First-principles data

PET-MAD-S 1.6 (machine-learned potential) run on monoclinic Ba6 S1 Se1 Te4 (C2/m) finished: VRH shear modulus G = 20.34 GPa, VRH Young's modulus = 50.81 GPa, Poisson's ratio νH in the Hill approximation = 0.249, longitudinal sound velocity vl (polycrystalline) = 3.506 km/s, transverse wave speed cT in a polycrystalline solid = 2.026 km/s, elastic Debye temperature θD = 195.2 K
PET-OMAD-S (machine-learned potential) run on cubic Ag1 Ca3 Sr1 (Pm-3m) finished: VRH shear modulus G = 10.08 GPa, VRH Young's modulus = 26.36 GPa, second-order elastic constant C11 = 46.24 GPa, second-order elastic constant C12 = 11.05 GPa, second-order elastic constant C44 = 6.82 GPa, Poisson's ratio νH in the Hill approximation = 0.307
DFT (PBEsol) run on monoclinic Cs5 F2 H3 (C2/m) finished: VRH shear modulus G = 8.75 GPa, VRH Young's modulus = 21.96 GPa, Poisson's ratio νH in the Hill approximation = 0.255, longitudinal sound velocity vl (polycrystalline) = 2.545 km/s, transverse wave speed cT in a polycrystalline solid = 1.460 km/s
PET-OMat-S (machine-learned potential) run on cubic Mo1 Ni2 (Fd-3m) finished: VRH shear modulus G = 113.4 GPa, VRH Young's modulus = 292.6 GPa, second-order elastic constant C11 = 382.3 GPa, second-order elastic constant C12 = 156.9 GPa, second-order elastic constant C44 = 114.0 GPa, Poisson's ratio νH in the Hill approximation = 0.290
PET-OMat-S (machine-learned potential) run on CsRbLi2Te2 (P4mm) finished: VRH shear modulus G = 9.32 GPa, VRH Young's modulus = 23.41 GPa, second-order elastic constant C11 = 32.19 GPa, second-order elastic constant C12 = 8.98 GPa, second-order elastic constant C13 = 10.22 GPa, second-order elastic constant C33 = 22.26 GPa
DFT (PBEsol) run on tetragonal B1 Ga3 N2 P2 (P-4m2) finished: VRH shear modulus G = 91.80 GPa, VRH Young's modulus = 227.6 GPa, second-order elastic constant C11 = 288.1 GPa, second-order elastic constant C12 = 45.96 GPa, second-order elastic constant C13 = 104.3 GPa
DFT (PBEsol) run on B1 zinc(II) oxide finished: VRH shear modulus G = 69.47 GPa, VRH Young's modulus = 185.8 GPa, second-order elastic constant C11 = 259.3 GPa, second-order elastic constant C12 = 155.0 GPa, second-order elastic constant C44 = 84.19 GPa, highest phonon frequency at q = 0 for the cell used in the calculation = 454.6 cm-1 [expt.: ZnO (P63mc): Young's modulus 123.6 GPa (single crystal, 298 K); ZnO (zincite, P63mc): shear modulus 44.2 GPa (polycrystal, 298 K, 99% dense, ultrasonic interferometry)]
MACE-MPA-0 (machine-learned potential) run on orthorhombic Hf4 Ni1 Zn1 (Cmmm) finished: VRH shear modulus G = 48.86 GPa, VRH Young's modulus = 127.9 GPa, Poisson's ratio νH in the Hill approximation = 0.309, longitudinal sound velocity vl (polycrystalline) = 3.799 km/s, transverse wave speed cT in a polycrystalline solid = 1.997 km/s, elastic Debye temperature θD = 249.5 K